{"compound": "IrAsTe", "space_group": "P213", "system": "neutral Ir-on-Te antisite defect (IrTe), 48-atom supercell, elemental reference states", "method": "DFT-PBEsol", "energy of formation [eV]": 3.51}
{"compound": "Mg2NH", "space_group": "Fd-3m", "method": "PET-MAD-S 1.6 (machine-learned potential)", "ν_VRH": 0.241, "polycrystalline P-wave velocity [km s⁻¹]": 7.984, "shear sound speed (polycrystalline) [km s⁻¹]": 4.666, "θD from the mean sound velocity [K]": 693.4}